Computed values

HSE06 ΔSCF run on HfO₂/SiO₂/Si₀.₇₅Ge₀.₂₅(001) (channel strained to Si), Si atom (bonded to 2 O at 1.63 to 1.64 Å, 1 Si at 2.36 Å and 1 Ge at 2.45 Å; 4.6 Å from the defect's centre; 0.2 Å into the Si0.75Ge0.25 from the Si0.75Ge0.25/SiO2 interface at the channel's upper face) at interstitial H (charge +1; 0.9 Å into the Si0.75Ge0.25 from the Si0.75Ge0.25/SiO2 interface at the channel's upper face) in a stack (remark: atoms' shifts narrowly missed their lab check; one small model of the interface; the alloy is an ordered stand-in; the frozen core made Si's shifts 12% too large in test molecules) finished: ΔE_B(Si 2p) relative to the same atom in the defect-free system = 0.27 eV
HSE06 on r2SCAN geometries run on amorphous 1:2:1 indium-gallium-zinc oxide, Zn atom (bonded to 4 O; 3.41 Å from the defect) at an O vacancy (charge 0; the missing O was bonded to 3 Ga; nearest metals Ga at 1.6 Å, Ga at 1.6 Å, Ga at 2.4 Å, Ga at 3.2 Å and Zn at 3.4 Å) (remark: such values missed their lab check; a learned potential made the glass) finished: C_Q(⁶⁷Zn) = -14.9 MHz
harmonic transition-state theory on optB88-vdW//rev-vdW-DF2 run on dissociation of Al(iPr-AMD)Cl₂* into AlCl₂* and iPr-AMD* on the Al/Co-terminated CoAl(110) surface, iPr-amd: N,N'-diisopropylacetamidinate (remark: the same calculation in rev-vdW-DF2 missed its lab check on barriers) finished: log10(k_rev/s⁻¹) at 300 °C, per site at unit coverages = 12.1, log10 of the reaction probability per gas-surface collision at 300 °C = 0.0
r2SCAN+rVV10 run on polar orthorhombic (Pca21) Hf0.5Zr0.5O2 with Mg on 3.12% of the cation sites and compensating vacancies on 1.56% of the O sites, (111) film at -1% biaxial strain, one quasi-random Zr16Hf15MgO63 cell, single domain, axis 1 the long one and 3 along the polarization as counted from fluorite (remark: not checked against measurements) finished: stiffness tensor element c44 = 88 GPa, stiffness tensor element c55 = 90 GPa, stiffness tensor element c66 = 126 GPa
HSE06 run on monoclinic HfZrO₄ (HZO) in Pc, No. 7, Si–C complex (SiHf–CO), an ordered alloy, in its lowest form at each charge (remark: the supercell may bias an open shell's anisotropy; not checked against measurements) finished: ΔE_f (q = +1, E_F = E_VBM) at a hydrostatic volume change ΔV/V_0 = +1.5% = -93 meV, formation energy change ΔE_form at the VBM for defect charge +1 (uniaxial stress ∥ [100], -1% strain) = 14 meV, formation energy change ΔE_form at the VBM for defect charge +1 (uniaxial stress ∥ [100], +1% strain) = -24 meV
r2SCAN-D4//PBE0-D3(BJ) run on gas-phase reaction Ir(MeCp)(cod) + NH3 → Ir(NH2)(cod) + MeCpH, cod: 1,5-cyclooctadiene (remark: not checked against measurements; a species has a lower, rearranged form) finished: reaction enthalpy ΔH_r at T = 298 K = 209.2 kJ/mol
r2SCAN with spin–orbit coupling run on orthorhombic CaPtP in Pmc2₁, No. 26, r2SCAN structure, axes a < c < b (remark: its Fermi surface is small, so slight doping could change this greatly; it has a gap, or nearly one, in some functional, so may be no metal) finished: resistivity–mean free path product for transport along a, constant-λ approximation = 209 ×10⁻¹⁶ Ω m², ρ₀λ product along b (constant mean free path approximation) = 210 ×10⁻¹⁶ Ω m², c-axis ρ₀λ figure of merit in the constant-mean-free-path approximation = 434 ×10⁻¹⁶ Ω m², ρ_0λ from the directionally averaged conductivity in the constant-mean-free-path approximation = 253 ×10⁻¹⁶ Ω m²
ωB97X-D3(BJ) run on gaseous V(SiH3)Cl3, name: trichloro(silyl)vanadium finished: minimum Cl atomic spin population (Hirshfeld) = -0.02, maximum Hirshfeld spin population ρ_s(Cl) = 0.04
DD-RSH-CAM run on rutile (titanium dioxide), H incorporated on the O sublattice (HO) (remark: a further charge may be stable; this method missed its lab check) finished: highest thermodynamically stable charge state = 1 e, lowest stable charge state q = 0.00 e
HSE06 run on non-crystalline Al₂O₃ layer over a non-crystalline InGaZnO₄ underlayer, O atom (bonded to 1 Ga at 1.81 Å, 1 Zn at 1.88 Å and 1 In at 2.16 Å; 1.7 Å into the amorphous InGaZnO4 from the interface) in a stack (remark: one small model of the interface) finished: IAO atomic charge of oxygen in the electronic ground state = -0.97 e
r2SCAN ΔSCF run on amorphous In-Ga-Zn oxide (In:Ga:Zn = 2:2:1), Zn atom (neighbours O at 1.98, 1.99 and 2.23 Å; H at 1.65 Å; nearest metal Ga at 3.10 Å; 1.65 Å from the defect) at interstitial H (charge -1; as H on metal; nearest metals Zn at 1.6 Å, In at 2.0 Å, In at 3.3 Å, Ga at 3.4 Å and In at 3.6 Å) (remark: not checked against measurements; a learned potential made the glass; usually not the lowest form at this charge; includes a lasting rearrangement of the glass; without the cell's charged background, about 0.2 eV higher per unit of positive charge) finished: Zn 2p core-level shift (CLS) from the mean Zn binding energy in the pristine film = 0.29 eV
HSE06 on r2SCAN+rVV10 geometries run on wurtzite-type AlN with La substituting 16.7% of the cations in c-axis-oriented columns, stress-free, Al40La8N48 cell, uniform polarization reversal through the layered hexagonal structure (remark: not checked against measurements) finished: transition-state energy for polarization switching, relative to the initial polar state = 348.2 meV per formula unit
PW6B95-D3(BJ)//ωB97X-D3(BJ) run on vapor-phase conversion of PtCl₂(CO) into PtH(SiH₃)Cl₂(CO) via SiH₄ oxidative addition (remark: the same calculation in ωB97M-V missed its lab check on transition metals' reaction enthalpies; a species has a lower, rearranged form; the bond is only partly broken in the product) finished: enthalpy change of the reaction at 298 K = -118.5 kJ/mol
ωB97M-V/SMD//B3LYP-D4 with no outer waters run on aqueous species RuO₄(OH)⁻, distorted trigonal bipyramidal, singlet finished: net atomic charge of ruthenium from intrinsic atomic orbitals = 2.05 e, mean IAO partial charge per oxo oxygen = -0.57 e, IAO charge on the hydroxide ligand = -0.76 e, highest IAO charge on any H atom = 0.352 e
optB88-vdW//r2SCAN+rVV10 run on bare (110) face of molybdenum, reaction MoCl5 → MoCl5* (between the inhibitors) at a full inhibitor layer of butylamine (bound by BuNH2 → C4H10N* + ½ H2; 5.9 per nm²), 1.54 nm² cell (remark: not checked against measurements; the adsorbed precursor is ionized, so this holds only at about one per cell; the inhibitors move aside, over an unknown barrier; the top may be a constrained point on the way into the layer) finished: transition-state energy relative to the adsorbed state = 2.45 eV
ωB97M-V//ωB97X-D3(BJ) run on gaseous AlF2, name: aluminium difluoride finished: Al 3s contribution to the orbital occupied by the extra electron at the optimized anion geometry = 64 %, Al 3p contribution to the orbital occupied by the extra electron at the optimized anion geometry = 16 %, F 2p contribution to the orbital occupied by the extra electron at the optimized anion geometry = 11 %, fraction of the relaxed anion's excess-electron orbital outside the occupied free-atom shells = 8 %, rms radius of the added electron's orbital at the anion equilibrium geometry = 1.9 Å